First-principles data

formula; symmetry; case; method; E_surf [J/m2]
rhombohedral MgY2GeO6 (11-20) surface; R-3, no. 148; 10.8 Å thick film; DFT (r2SCAN); 1.27
ThOsSi3; I4mm; (100) surface, 10.5 Å film; SevenNet-l3i5 (machine-learned potential); 1.24